(010) SrPb4Se5 surface (Immm, no. 71), film 6.1 angstroms in thickness
functional: HSEsol
E_vac − E_CBM: 2.95 eV